rhombohedral antimony tritelluride, Mn-for-Sb substitution (Mn_Sb) / DD-RSH-CAM (remark: a further charge may be stable; this method missed its lab check) / highest stable charge state 0.00 e / lowest stable charge state -1 e
aluminium nitride, Si–S defect pair (Si_Al–S_N), most stable configuration of each charge state / HSE06 (remark: not checked against measurements) / variation in defect formation energy with Fermi level at the top of the valence band, charge state +1, isotropic volume change of -1.5% 219 meV / variation in defect formation energy with Fermi level at the top of the valence band, charge state +1, isotropic volume change of +1.5% -213 meV / formation enthalpy change of the defect in charge state +1 with -2% equibiaxial strain in the (001) plane, Fermi energy at the valence-band edge 175 meV / formation enthalpy change of the defect in charge state +1 with +2% equibiaxial strain in the (001) plane, Fermi energy at the valence-band edge -171 meV / change in defect formation energy at -1% strain under uniaxial stress along [100] for charge state +1, most favorable orientation, Fermi level at the VBM 11 meV / change in defect formation energy at +1% strain under uniaxial stress along [100] for charge state +1, most favorable orientation, Fermi level at the VBM -35 meV
fluorine-passivated Si(100)-2×1 surface with a single F on every dimer atom, surface Si atom (bonded to F and 2 Si, and to O of the adsorbate; 1.4 Å below the adsorbate-free surface's top heavy atom; one of 3 alike) beside reacted RuO4 (split into O2Ru (on Si) and 2 × O (on Si)), coverage 0.85 × 10¹⁴ cm⁻² / r2SCAN+rVV10 (remark: other products may be lower) / bond distance R(Si–F) 1.59 Å / r(Si-Si) 2.34 Å / Si(surface)-O(adsorbate) bond distance 1.63 Å
amorphous Ga-Zn mixed oxide with a molar Ga-to-Zn ratio of 1:2, O atom (of a hydroxyl; neighbours Zn at 1.92 Å (which has 4 O), Zn at 2.01 Å (4 O), Zn at 2.09 Å (5 O); H at 1.038 Å; 1.04 Å from the defect) at interstitial H (charge -1; as a hydroxyl; nearest metals Zn at 2.2 Å, Zn at 2.4 Å, Zn at 2.4 Å, Zn at 2.5 Å and Zn at 2.6 Å) / HSE06 on r2SCAN geometries (remark: such values missed their lab check; a learned potential made the glass; metals trap two of the electrons, and in HSE06 such forms are almost never as stable as charge +1; includes a lasting rearrangement of the glass) / ¹⁷O quadrupolar coupling constant C_Q 3.49 MHz / asymmetry parameter of the nuclear quadrupole interaction 0.15
Ir(111), with a quarter layer of O in fcc hollows (2×2), band of the skeletal bend at CH bonded to two C and Ru (mixed with the bend of CH bonded to two C and Ru; the 2nd highest in wavenumber of 3 such; one mode per cell) at the reacting site after the step Ru(EtCp)2 → C14H17Ru* + H* (Ru(EtCp)2 dissociates at a C-H bond of an ethyl's CH3), 1.0 nm² cell / r2SCAN+rVV10 (remark: such values missed their lab check in r2SCAN+rVV10; the product may have lower forms) / harmonic frequency 849 cm-1
tetragonal hafnium(IV) silicate (I41/amd), Ge-for-Hf substitution (Ge_Hf), charge +1, spin 1/2, about C1 symmetry, nucleus: Si with 4 O at 1.57 to 1.67 Å, 1.67 Å from the atom with the most spin / DD-PBE0 on HSE06 geometries (remark: the isotropic part lacks core polarization) / isotropic part of the ²⁹Si hyperfine tensor 27.4 MHz / ²⁹Si anisotropic HFCC A_aniso (A∥ = A_iso + 2A_aniso) -0.73 MHz
amorphous In-Ga-Zn-O (In:Ga:Zn = 2:3:1), O atom (of a hydroxyl; neighbours Ga at 1.94 Å (which has 5 O), Zn at 2.04 Å (6 O); H at 0.981 Å; 0.98 Å from the defect) at interstitial H (charge -1; as a hydroxyl; nearest metals Ga at 2.4 Å, Zn at 2.6 Å, In at 2.8 Å, Ga at 3.0 Å and Ga at 3.1 Å) / LAK ΔSCF on r2SCAN geometries (remark: a learned potential made the glass; metals trap two of the electrons, and in HSE06 such forms are almost never as stable as charge +1; includes a lasting rearrangement of the glass; without the cell's charged background, about 0.2 eV higher per unit of positive charge) / O 1s core-level shift (CLS) from the mean O binding energy in the pristine film 0.76 eV
amorphous Ga-Zn oxide (Ga:Zn = 5:1), O atom (bonded to 3 Ga at 1.86 to 2.06 Å), defect-free, quenched sample 4 / HSE06 on r2SCAN geometries (remark: such values missed their lab check; a learned potential made the glass) / ¹⁷O quadrupolar coupling constant C_Q 5.24 MHz
S diffusion along the coincidence interface of Rh(111) with Al-terminated α-Al2O3(0001), matched at 3:1 surface cells, rotated by 30°, Al2O3 strained by -2.2% and -2.2% / PBEsol (remark: the same calculation in r2SCAN missed its lab check; an idealized interface; the cell's two interfaces act on each other across the thin layer) / Q ∥ [-101] (incl. any defect formation) 1.83 eV / Q ∥ [1-21] (incl. any defect formation) 1.83 eV / minimum activation energy over directions, referenced to bulk diffusion -0.67 eV / activation enthalpy of s·δ·Dgb relative to volume diffusion, lowest-energy direction -1.93 eV
HI adsorbed on the Rh(111) surface with 1.9 preadsorbed Cp ligands per nm², surface cell area 1.57 nm² / optB88-vdW//rev-vdW-DF2 (remark: the same calculation in rev-vdW-DF2 missed its lab check on clean surfaces; an adsorbed state may be short-lived; the clean surface was searched harder than the layer; the clean surface's cell may differ in width) / ΔE_ads relative to the clean surface (positive = weaker adsorption) 0.12 eV
gallium mononitride, Be–Ca defect pair (Be_i–Ca_Ga), +1 charge state, slightly distorted from Cs to C1 symmetry / r2SCAN (remark: further local modes may be missing) / smallest bond length r(Be–N) at the defect centre 1.586 Å / net integrated spin magnetization 0 Bohr magnetons
amorphous In-Ga-Zn oxide (In:Ga:Zn = 4:1:1), O atom (bonded to 3 In and 1 Zn; 3.87 Å from the defect) at interstitial H (charge -1; as H on metal; nearest metals In at 1.8 Å, In at 2.1 Å, Zn at 3.0 Å, In at 3.1 Å and In at 3.4 Å) / r2SCAN (remark: such values missed their lab check; a learned potential made the glass; usually not the lowest form at this charge) / ¹⁷O quadrupolar coupling constant C_Q 2.57 MHz / asymmetry parameter of the nuclear quadrupole interaction 0.44
amorphous In-Zn oxide (In:Zn = 5:1), O atom (bonded to 4 In; 2.88 Å from the defect) at an O vacancy holding two H (charge 0; as two H on metals; the missing O was bonded to 3 In; nearest metals In at 1.8 Å, In at 2.3 Å, In at 2.4 Å, In at 3.1 Å and In at 3.3 Å) / HSE06 on r2SCAN geometries (remark: such values missed their lab check; a learned potential made the glass) / ¹⁷O quadrupolar coupling constant C_Q 2.13 MHz
MoO2Br2_ads + Si_ads → MoO2Br_ads + SiBr_ads on the tetragonal MoSi2(110) surface terminated by both Mo and Si / harmonic transition-state theory on r2SCAN+rVV10//rev-vdW-DF2 (remark: the same calculation in rev-vdW-DF2 missed its lab check on barriers) / log10 of the forward rate constant in s⁻¹ at 200 °C, per site at unit coverages 3.2 / log10 of the forward rate constant in s⁻¹ at 300 °C, per site at unit coverages 5.0 / log10 of the forward rate constant in s⁻¹ at 400 °C, per site at unit coverages 6.3 / common logarithm of the rate constant of the back reaction in s⁻¹ per site, at 300 °C and unit coverages 9.6
RhSi (Pnma), interstitial Ga / RPBE on r2SCAN geometries (remark: not checked against measurements; it pushes an atom of Si off its site) / solution energy of Ga relative to bulk Ga 2.31 eV
cubic tungsten mononitride (Pm-3m), Rh-for-W substitution (Rh_W) / r2SCAN / q_Bader(Rh) 0.50 e / Rh magnetic moment 0 Bohr magnetons / relaxation volume -0.9 Å^3 / closest Rh-N contact 2.04 Å
monoclinic HfO2 (P21/c), Y on Hf's site next to a vacancy of O, on the O site with 3 Hf neighbours at a mean 2.08 Å, net spin 1 μB at charge 0 and 0 μB at charge -1 / HSE06 (remark: such barriers missed their lab check, and real ones can be far lower) / classical electron-capture energy barrier from the crossing of the configuration-coordinate curves, initial charge 0 0.02 eV / Marcus-theory energy barrier to electron capture, initial charge 0 0.02 eV
MoO2BrI + HI → MoO2I2 + HBr TS (protolysis, gas phase), singlet pathway / ωB97X-D3(BJ) / Mo-Br distance (breaking bond) 2.63 Å / bond order (Mayer) of the Mo–Br bond undergoing cleavage 0.67 / H-I distance (breaking bond) 1.78 Å / bond order (Mayer) of the H–I bond undergoing cleavage 0.60 / Mo-I distance (forming bond) 2.84 Å / forming-bond Mo-I Mayer BO 0.65
hexagonal hafnium metal (P63/mmc), vacancy-assisted vanadium migration, substituting for Hf, as a complex with a vacant Hf site / r2SCAN / magnetic moment of V at the transition state 2.58 Bohr magnetons / relaxation volume ΔV_rel at the transition state -12.3 Å^3 / d_min(V-Hf) at the TS 2.58 Å
pristine Mo(110), ordered monolayer of the carboxylic acid C19H38O2 (R-COOH → RCOO* + ½ H2, R = octadecyl) / rev-vdW-DF2 (remark: not checked against measurements; a small difference, which magnifies errors; at one density or more, a carboxylate has bent over, and binds through its carbon too) / grafting energy per additional molecule between grafting densities of 4.09 and 4.77 nm⁻² (negative = favourable) -3.6 eV
A-lanthanum(III) oxide, Hf-for-La substitution (Hf_La), spin state with total moment 1 μB for defect charge 0 and 0 μB for defect charge -1, metastable form of the defect at charge 0 / HISS (remark: one charge is never the lowest (negative U); such values missed their lab check) / E_abs for electron photoemission to the conduction band from q = -1 (vertical) 1.27 eV
bare Si0.5Ge0.5(100), with buckled dimers (p(2×2)), C atom (bonded to F and 2 C; one of 2 alike) of intact adsorbed hexafluorobutadiene, coverage 0.82 per nm² / HSE06 ΔSCF on r2SCAN+rVV10 geometries (remark: its lab check passed, but had no case like this; one random arrangement of the alloy; less sure, as electrons probably drifted into a level that the hole pulls down) / C 1s core-level binding energy (CLBE, from the surface's pre-adsorption vacuum level, aligned to one measured peak) 291.97 eV
α-cristobalite SiO2(101), 4.9 Si-H nm⁻², O atom (in HO2; bonded to H and O) of reacted O2 (turned into HO2 (with H from the slab, on Si)), coverage 0.61 × 10¹⁴ cm⁻² / r2SCAN ΔSCF on r2SCAN+rVV10 geometries (remark: its lab check passed, but had no case like this; other products may be lower) / O 1s XPS shift due to initial-state effects, measured from the substrate's own peak 1.78 eV
hydroxylated α-Al2O3(0001), with 15.3 bridging OH per nm², reaction O-AlMeCl* + O3 → O-AlCl(CH2-OOOH)* (oxidant's insertion; following O-H* + AlMe2Cl → O-AlMeCl* + CH4; the grafted Al is bonded to one O and two OH of the surface), 1.37 nm² cell / transition-state theory on r2SCAN+rVV10 (remark: not checked against measurements; a barrierless path may exist; one determinant describes ozone poorly) / log10 of the reaction rate per free site in s⁻¹ from the gas at 1 Torr and 200 °C 4.6 / log10 of the reaction rate per free site in s⁻¹ from the gas at 1 Torr and 300 °C 4.1 / log10 of the reaction rate per free site in s⁻¹ from the gas at 1 Torr and 400 °C 3.8 / lg(k/s⁻¹), adsorbed state → TS, at 100 °C 9.8 / lg(k/s⁻¹), adsorbed state → TS, at 200 °C 10.4 / lg(k/s⁻¹), adsorbed state → TS, at 300 °C 10.7